Compound	Symmetry	Method	Result
Ge	P6_3/mmc	DFT-PBE	density of states within about 0.2 eV of the Fermi level 0.454 states/eV per atom
ZrTi3CrN5	I4mm	DFT (LDA)	density of states within about 0.2 eV of the Fermi level 0.371 states/eV per atom; spin polarisation near the Fermi level -9.97 %; largest spin moment on one atom 2.322 μB